DFT results

According to rev-vdW-DF2//r2SCAN+rVV10, the reaction Mo(PhEt)2 → Mo(PhEt)* + PhEt (Mo(PhEt)2 = bis(ethylbenzene)molybdenum) on clean amorphous HfO2 (lateral cell area: 1.19 nm²) (remark: r2SCAN+rVV10 missed its lab check on barriers; a higher saddle may lie on the way; a lower path may exist; an unconfirmed saddle; crowded by its periodic images; one patch of a glass that a learned potential made) has a barrier height measured from the adsorbed state of 1.67 eV.